When neutral Rh_{Mg} (next to 3 Rh) in Ba4 Cu1 Mg2 Rh1 (P-6m2, hexagonal) (32-atom cell) is calculated with DFT-r2SCAN, the avg. 1NN radial relaxation around the defect (+ outward, − inward) is -0.033 Å and the largest displacement of a host atom is 0.188 Å. We ran DFT-r2SCAN on neutral V_{I} in As1 I1 Ra2 (R-3m, rhombohedral) (28-atom cell) and found that its avg. 1NN radial relaxation around the defect (+ outward, − inward) is -0.019 Å and its largest displacement of a host atom is 0.020 Å. We ran DFT-r2SCAN on neutral Ir_{Y} in In4 Ir2 Y3 (P-6, hexagonal) (27-atom cell) and found that its avg. 1NN radial relaxation around the defect (+ outward, − inward) is -0.109 Å and its largest displacement of a host atom is 0.592 Å. When a neutral In-on-Ca antisite in Ca2Pt3InGa4 (P-4m2) (30-atom cell) is calculated with DFT-r2SCAN, the avg. 1NN radial relaxation around the defect (+ outward, − inward) is 0.006 Å and the largest displacement of a host atom is 0.167 Å. We ran DFT-r2SCAN on a neutral Ag-on-K antisite in K2AgVCl6 (P-3m1) (30-atom cell) and found that its avg. 1NN radial relaxation around the defect (+ outward, − inward) is -0.106 Å and its largest displacement of a host atom is 0.793 Å. When neutral v_{V} in Cr1 Mo1 V2 (Fm-3m, cubic) (32-atom cell) is calculated with DFT-r2SCAN, the avg. 1NN radial relaxation around the defect (+ outward, − inward) is -0.078 Å and the largest displacement of a host atom is 0.134 Å. When neutral V_{Te} (site 1 of 2) in Ba2 Ge1 O2 Te2 (P21/m, monoclinic) (28-atom cell) is calculated with DFT-r2SCAN, the avg. 1NN radial relaxation around the defect (+ outward, − inward) is -0.343 Å and the largest displacement of a host atom is 0.345 Å. We ran DFT-r2SCAN on neutral V_{Ra} in Mg1 Mo1 O6 Ra2 (Fm-3m, cubic) (30-atom cell) and found that its avg. 1NN radial relaxation around the defect (+ outward, − inward) is 0.030 Å and its largest displacement of a host atom is 0.183 Å. When neutral V_{O} (site 5 of 10) in Mg1 O5 Ti1 Zr1 (Cm, monoclinic) (48-atom cell) is calculated with DFT-HSE06, the avg. 1NN radial relaxation around the defect (+ outward, − inward) is 0.044 Å and the largest displacement of a host atom is 0.079 Å. We ran DFT-r2SCAN on neutral V_{Ga} (site 1 of 2) in Ga1 In1 Sb2 (C222, orthorhombic) (36-atom cell) and found that its avg. 1NN radial relaxation around the defect (+ outward, − inward) is 0.130 Å and its largest displacement of a host atom is 0.258 Å. When neutral V_{Pd} (site 1 of 2) in Au1 Pd4 Sc5 (P4/mmm, tetragonal) (40-atom cell) is calculated with DFT-r2SCAN, the avg. 1NN radial relaxation around the defect (+ outward, − inward) is -0.039 Å and the largest displacement of a host atom is 0.223 Å. When neutral V_{O} in Ba3 O6 Se1 (R-3, rhombohedral) (30-atom cell) is calculated with DFT-r2SCAN, the avg. 1NN radial relaxation around the defect (+ outward, − inward) is -0.160 Å and the largest displacement of a host atom is 0.374 Å.